DFT results

Task: estimate the DD-RSH-CAM result for Se vacancy in HgCd2Te2Se (Cmc21).
Answer: (2+/0) charge transition level above the VBM 0.71 eV and (2+/0) charge transition level below the CBM 0.63 eV

Q: What does r2SCAN+rVV10 with HSE06 band edges give for Ba_Cs in CsSe3TmZn (Cmcm) (remark: 4f levels left out)?
A: The (1+/1-) charge transition level above the VBM is 2.73 eV and the (1+/1-) charge transition level below the CBM is 0.33 eV.

Q: What does r2SCAN with HSE06 band edges give for Li_Be in BeCdS2 (I-42d)?
A: The (0/1-) charge transition level above the VBM is 0.58 eV and the (0/1-) charge transition level below the CBM is 2.94 eV.

Task: estimate the r2SCAN meta-GGA result for V_Zr in HfO4Zr (Pc) (an ordered alloy) (remark: v_Zr can rearrange into a lower defect).
Answer: (2-/4-) charge transition level above the VBM 1.08 eV